Simulation summary

compound & space group & system & method & result \\
\hline
rocksalt indium phosphide & Fm-3m, cubic & -1.5% biaxial strain in the (001) plane & MS2 & density of states within about 0.2 eV of the Fermi energy 0.493 states/eV per atom; mean magnitude of the group velocity on the Fermi surface 7.026 10⁵ m/s \\
CuGeP3Si & Cm, monoclinic & -0.75% biaxial strain in the (100) plane & DFT (PBEsol) & density of states within about 0.4 eV of the Fermi energy 0.201 states/eV per atom; energy relative to the unstrained structure 1.128 meV/atom; mean biaxial stress (tension positive) -1.296 GPa \\